DFT results

[DFT-LDA] Nb3B4 [Immm], +1.5% shear strain between [010] and [100]: calculated band gap = 0.00 eV [measured: unstrained Nb3B4 (Immm): band gap = 0 eV (metallic, no gap)]
[r²SCAN+rVV10] Ga3Ag4MgCa2 [P-4m2, No. 115]: calculated band gap = 0.00 eV
[LAK] PtTi2HfSe8 [P2/m, No. 10], sheared by +3.6% between the [100] and [010] axes (remark: doubtful: the gap is so narrow that the bands may be crossed or inverted): calculated band gap = 0.10 eV
[GGA-PBEsol] Sc5LuSe4P4 [P-1, No. 2]: calculated band gap = 0.00 eV
[DFT-LDA] ZrMoSeTe3 [P3m1, No. 156], sheared by +2.25% between the [11-20] and [0001] axes: calculated band gap = 0.00 eV
[HSE06@PBE] Mg2SiGeO6 [P1, No. 1], uniaxial strain ε = -1.5% along [001]: calculated band gap = 2.46 eV
[r²SCANh] ZnAc2O4 [I4/mmm], -1% biaxial strain in the (001) plane: calculated band gap = 1.95 eV
[HSE] HgCd2MgSe4 [P3m1, No. 156]: calculated band gap = 1.25 eV
[GGA-PBEsol] Pd3Sc [Pm-3m, No. 221], cell fixed to that of CmPd3: calculated band gap = 0.00 eV
[HSE] In4SiO8 [C2/m]: calculated band gap = 2.79 eV
[HISS] CuRhNi2Al2 [Amm2]: calculated band gap = 0.00 eV
[r²SCAN] HgMg2S2Te [P3m1], +1% uniaxial strain along [0001], other dimensions held: calculated band gap = 0.00 eV